According to SevenNet-0 (machine-learned potential), Na2AgI3 [P-3m1] (+0.8% biaxial strain in the (0001) plane) has an energy difference ΔE with respect to the unstrained lattice of 0.325 meV atom⁻¹ and an average in-plane normal stress (+ tensile, − compressive) of 0.206 GPa. At the PET-OMat-S (machine-learned potential) level, Ba2TiRuO6 [P4/mmm] (+1.5% biaxial strain in the (100) plane) shows an energy difference ΔE with respect to the unstrained lattice of 4.932 meV atom⁻¹ and an average in-plane normal stress (+ tensile, − compressive) of 3.930 GPa. At the DFT (PBE) level, TiZrPb₂O₆ [Pmm2, #25] ((001) plane strained biaxially by +0.5%) shows an energy difference ΔE with respect to the unstrained lattice of 0.257 meV atom⁻¹ and an average in-plane normal stress (+ tensile, − compressive) of 0.607 GPa. According to DFT (PBEsol), B₂AsSb [P3m1, #156] (-2.4% (0001) biaxial strain, out-of-plane dimension fixed) has an energy difference ΔE with respect to the unstrained lattice of 19.39 meV atom⁻¹ and an average in-plane normal stress (+ tensile, − compressive) of -8.612 GPa. At the MACE-MPA-0 (machine-learned potential) level, Ga₄Fe₆Li [R-3m, #166] (-4.5% (0001) biaxial strain, out-of-plane dimension fixed) shows an energy difference ΔE with respect to the unstrained lattice of 60.06 meV atom⁻¹ and an average in-plane normal stress (+ tensile, − compressive) of -18.69 GPa. According to r2SCAN meta-GGA, thortveitite-type Y₂Si₂O₇ (+2% [001] uniaxial strain) has an energy difference ΔE with respect to the unstrained lattice of 1.868 meV atom⁻¹ and a uniaxial stress σ (positive in tension) of 2.519 GPa. At the PET-OMat-S (machine-learned potential) level, Sn₃Ag₅Au₄ [P3m1, #156] ((0001) plane strained biaxially by -1.2%) shows an energy difference ΔE with respect to the unstrained lattice of 1.919 meV atom⁻¹ and an average in-plane normal stress (+ tensile, − compressive) of -1.296 GPa. At the DFT (PBEsol) level, TiHf₂C₃ [P2/m, #10] ((001) plane strained biaxially by -2.4%) (remark: doubtful) shows an energy difference ΔE with respect to the unstrained lattice of 23.65 meV atom⁻¹. At the PW91 level, GeScSbTe₄ [I-4m2, #119] (+1.5% [001] uniaxial strain) shows an energy difference ΔE with respect to the unstrained lattice of 1.949 meV atom⁻¹ and a uniaxial stress σ (positive in tension) of 1.337 GPa. According to SevenNet-0 (machine-learned potential), C15 HfV2 [Fd-3m] (+2% biaxial strain in the (001) plane, other dimensions held) has an energy difference ΔE with respect to the unstrained lattice of 11.63 meV atom⁻¹ and an average in-plane normal stress (+ tensile, − compressive) of 5.375 GPa. At the r2SCAN meta-GGA level, tetragonal InTe (strained +2.25% in shear between [001] and [100]) shows an energy difference ΔE with respect to the unstrained lattice of 0.700 meV atom⁻¹ and a shearing stress (τ) of 0.305 GPa. According to GFN1-xTB (tight binding), AlInP₂ [P-4m2, #115] ((001) plane strained biaxially by +2%) has an energy difference ΔE with respect to the unstrained lattice of 4.657 meV atom⁻¹ and an average in-plane normal stress (+ tensile, − compressive) of 1.529 GPa. At the PBE+D3 level, PbSiP₂ [P3m1, #156] ((0001) plane strained biaxially by +1.6%) shows an energy difference ΔE with respect to the unstrained lattice of 5.083 meV atom⁻¹ and an average in-plane normal stress (+ tensile, − compressive) of 1.880 GPa. At the DFT (PBEsol) level, GaAl₅N₆ [P31m, #157] (-4.5% [0001] uniaxial strain) shows an energy difference ΔE with respect to the unstrained lattice of 20.69 meV atom⁻¹ and a uniaxial stress σ (positive in tension) of -12.85 GPa. According to rev-vdW-DF2, Ge₄SSe₃ [Pm, #6] ((001) plane strained biaxially by -2.4%) has an energy difference ΔE with respect to the unstrained lattice of 9.262 meV atom⁻¹ and an average in-plane normal stress (+ tensile, − compressive) of -2.798 GPa. According to DFT (PBEsol), NbTaNa₂O₆ [Fm-3m, #225] (-1% [110] uniaxial strain) has an energy difference ΔE with respect to the unstrained lattice of 0.965 meV atom⁻¹ and a uniaxial stress σ (positive in tension) of -2.380 GPa. At the DFT (PBEsol) level, Pb₄Au [Ccce, #68] (strained +3% in shear between [100] and [001]) (remark: doubtful) shows an energy difference ΔE with respect to the unstrained lattice of 0.959 meV atom⁻¹. According to PET-OMAD-S (machine-learned potential), Sn₃Sr₂BaO₉ [P4/mmm, #123] (+2.4% [110] uniaxial strain) has an energy difference ΔE with respect to the unstrained lattice of 5.273 meV atom⁻¹ and a uniaxial stress σ (positive in tension) of 5.153 GPa. At the r2SCAN meta-GGA level, monoclinic BiBaO₃ [C2/m, #12] (strained +2.25% in shear between [100] and [010]) shows an energy difference ΔE with respect to the unstrained lattice of 0.928 meV atom⁻¹ and a shearing stress (τ) of 0.820 GPa. According to PET-OMAD-S (machine-learned potential), Mo₃WHf₂N₆ [P3m1, #156] (-2.25% (0001) biaxial strain, out-of-plane dimension fixed) has an energy difference ΔE with respect to the unstrained lattice of 22.62 meV atom⁻¹ and an average in-plane normal stress (+ tensile, − compressive) of -16.51 GPa. At the DFT (PBE) level, Zn₃Cd₃Se₂Te₄ [P3m1, #156] (+1% [1-100] uniaxial strain) shows an energy difference ΔE with respect to the unstrained lattice of 0.416 meV atom⁻¹ and a uniaxial stress σ (positive in tension) of 0.471 GPa. According to MACE-MPA-0 (machine-learned potential), Al₂Ga₃N₂As₃ [R3m, #160] (-0.75% [0001] uniaxial strain) has an energy difference ΔE with respect to the unstrained lattice of 0.458 meV atom⁻¹ and a uniaxial stress σ (positive in tension) of -1.079 GPa. At the DFT (PBEsol) level, cubic In₂Ge₂O₇ ((001) plane strained biaxially by +3.6%) shows an energy difference ΔE with respect to the unstrained lattice of 33.09 meV atom⁻¹ and an average in-plane normal stress (+ tensile, − compressive) of 13.54 GPa. According to DFT (PBE), SiO₂ [P6₂22, #180] (+1% [11-20] uniaxial strain) has an energy difference ΔE with respect to the unstrained lattice of 0.567 meV atom⁻¹ and a uniaxial stress σ (positive in tension) of 1.295 GPa.